With HSE06, we obtain for vanadium replacing Mo in Ir1 Mo1 O5 [Amm2, no. 38] (1 in 4) (remark: doubtful: the average over energy may be far from the value at the Fermi level itself, and can even change the other way) an electronic DOS in a window of about ±0.4 eV centered on the Fermi energy of 0.186 states/eV per atom.

With SCAN+rVV10, we obtain for Ti2Ag [I4/mmm] an electronic DOS in a window of about ±0.4 eV centered on the Fermi energy of 0.726 states/eV per atom.

Calculations on Ir5 V1 [Amm2, no. 38] with SCAN+rVV10 yield an electronic DOS in a window of about ±0.4 eV centered on the Fermi energy of 0.804 states/eV per atom.

Calculations on the Fe_{Pd} defect in Al2 Cu2 Ir1 Pd1 Ti2 [P-4m2, no. 115] (1 in 4) with vdW-DF2 yield an electronic DOS in a window of about ±0.4 eV centered on the Fermi energy of 0.604 states/eV per atom.

Calculations on the Sr_{Ba} defect in Ba2 Cu6 P3 [P-62m, no. 189] (1 in 6) with r2SCAN+SOC yield an electronic DOS in a window of about ±0.4 eV centered on the Fermi energy of 0.223 states/eV per atom.

Calculations on B2 Co1 Fe1 [Amm2, no. 38] with LDA+SOC yield an electronic DOS in a window of about ±0.4 eV centered on the Fermi energy of 0.836 states/eV per atom, a maximum site-projected spin moment of 0.588 μB and a maximum absolute local orbital moment of 0.006 μB.

Calculations on Ba2TiTaO6 [Fm-3m] with LDA (remark: doubtful) yield an electronic DOS in a window of about ±0.4 eV centered on the Fermi energy of 0.220 states/eV per atom.

Calculations on a neutral Ar interstitial in ZrRh5Si [P4/mmm] (28-atom cell) with HSE06 yield an electronic DOS in a window of about ±0.4 eV centered on the Fermi energy of 0.534 states/eV per atom.

With PBEsol, we obtain for a neutral N-on-C antisite in Ti3NbC2N2 [Cmmm] (32-atom cell) an electronic DOS in a window of about ±0.4 eV centered on the Fermi energy of 0.361 states/eV per atom.

Calculations on Na substituting for Ge in Sc5Ge3 [P63/mcm] (1 in 12) with GAM yield an electronic DOS in a window of about ±0.4 eV centered on the Fermi energy of 0.837 states/eV per atom.

With rVV10, we obtain for Pt4 S3 Te5 [P3m1, no. 156] an electronic DOS in a window of about ±0.4 eV centered on the Fermi energy of 0.376 states/eV per atom.

With PBEsol, we obtain for the Cd_{Pd} defect (site 3 of 3) in Cu6 Pd6 Y1 [C2/m, no. 12] (1 in 12) an electronic DOS in a window of about ±0.4 eV centered on the Fermi energy of 0.359 states/eV per atom.

Calculations on a neutral Rh vacancy in RhCo5Pt2 [I4/mmm] (32-atom cell) with r2SCAN+rVV10 yield an electronic DOS in a window of about ±0.4 eV centered on the Fermi energy of 0.817 states/eV per atom, a spin polarization near the Fermi level of -65.87 %, a net magnetic moment of the simulation cell (spin only) of 47.26 μB and a maximum site-projected spin moment of 2.197 μB.

With rVV10, we obtain for the S_{Se} defect (next to 1 Cr and 2 V) in Cr1 Se8 V3 [R-3m, no. 166] (1 in 16) an electronic DOS in a window of about ±0.4 eV centered on the Fermi energy of 0.634 states/eV per atom, a spin polarization near the Fermi level of -13.32 %, a net magnetic moment of the simulation cell (spin only) of 4.6 μB and a maximum site-projected spin moment of 2.262 μB.

With PBEsol, we obtain for La2Ru4Al3InB2 [I4mm] an electronic DOS in a window of about ±0.4 eV centered on the Fermi energy of 0.408 states/eV per atom and an E_mix (ref. LaRu2Al2B and LaRu2In2B, both P4/mmm) of -1.929 meV/atom.

Calculations on the Zn_{Ga} defect in Ga2 La2 Sn1 [P4/mbm, no. 127] (1 in 12) with LDA yield an electronic DOS in a window of about ±0.4 eV centered on the Fermi energy of 0.626 states/eV per atom.

Calculations on rhombohedral B13C2 with HSE06 yield an electronic DOS in a window of about ±0.4 eV centered on the Fermi energy of 0.179 states/eV per atom.

With PBEsol, we obtain for Fe1 Nb2 Ta1 Zr2 [C2/m, no. 12] an electronic DOS in a window of about ±0.4 eV centered on the Fermi energy of 0.905 states/eV per atom and an E_mix (ref. Zr2Nb3Fe and Zr2Ta3Fe, both R-3m) of 0.363 meV/atom.

Calculations on the V_{Se} (q = 0) defect in Hf1 S2 Se2 Ti1 [P2/m, no. 10] (24-atom cell) with r2SCAN+D3(BJ) yield an electronic DOS in a window of about ±0.4 eV centered on the Fermi energy of 0.485 states/eV per atom.

Calculations on Sr2Zn2HgAl [P-6m2] with BLYP yield an electronic DOS in a window of about ±0.4 eV centered on the Fermi energy of 0.644 states/eV per atom.

Calculations on the Ge_{Al} defect in Ag1 Al1 Pd1 Pt1 [P4mm, no. 99] (1 in 8) with r2SCAN+SOC yield an electronic DOS in a window of about ±0.4 eV centered on the Fermi energy of 0.265 states/eV per atom.

With HSE12s, we obtain for the Au_{Pt} defect in Co2 Hf5 Pt1 [Fmmm, no. 69] (1 in 4) an electronic DOS in a window of about ±0.4 eV centered on the Fermi energy of 0.811 states/eV per atom.

Calculations on Ga3 La2 Pt4 Y1 [C222, no. 21] with PBEsol yield an electronic DOS in a window of about ±0.4 eV centered on the Fermi energy of 0.653 states/eV per atom.

With PBEsol, we obtain for Co1 Ga3 Ni1 Ru1 [I4/mmm, no. 139] an electronic DOS in a window of about ±0.4 eV centered on the Fermi energy of 0.380 states/eV per atom and an E_mix (ref. Co2NiGa3 and Ru2NiGa3, both P4/mmm) of -3.241 meV/atom.

Calculations on the Au_{Pd} defect (site 3 of 4) in Ca1 Mg2 Pd9 [P4/mmm, no. 123] (1 in 18) with BLYP yield an electronic DOS in a window of about ±0.4 eV centered on the Fermi energy of 0.768 states/eV per atom.

With r2SCAN+SOC, we obtain for the Ag_{Au} (q = 0) defect (site 3 of 4) in Ag2 Au9 Sn1 [P4/mmm, no. 123] (24-atom cell) an electronic DOS in a window of about ±0.4 eV centered on the Fermi energy of 0.331 states/eV per atom.

With r2SCAN, we obtain for the N_{i} (q = 0) defect in Pd1 Pt2 Zn3 Zr3 [P31m, no. 157] (27-atom cell) an electronic DOS in a window of about ±0.4 eV centered on the Fermi energy of 0.552 states/eV per atom.

With r2SCAN+D3(BJ), we obtain for the Rh_{Ge} defect in Cu2 Ge1 S3 [Imm2, no. 44] (1 in 5) an electronic DOS in a window of about ±0.4 eV centered on the Fermi energy of 0.219 states/eV per atom.

With HSE06, we obtain for a neutral Pd vacancy (next to 6 Ni, 2 Pd and 4 Sn) in Pd3Ni3Sn2 [Pmmm] (32-atom cell) an electronic DOS in a window of about ±0.4 eV centered on the Fermi energy of 0.387 states/eV per atom.

Calculations on Mn3FeIr12 [Im-3m] with SOGGA yield an electronic DOS in a window of about ±0.4 eV centered on the Fermi energy of 1.070 states/eV per atom, a spin polarization near the Fermi level of 25.08 % and a maximum site-projected spin moment of 2.508 μB.

Calculations on neutral vanadium on the Mn site in Mn1 Mo1 V2 [P4/mmm, no. 123] (32-atom cell) with HSEsol yield an electronic DOS in a window of about ±0.4 eV centered on the Fermi energy of 0.489 states/eV per atom.

Calculations on the W_{Nb} defect in A15 Nb3Rh (1 in 24) with r2SCAN yield an electronic DOS in a window of about ±0.4 eV centered on the Fermi energy of 0.849 states/eV per atom.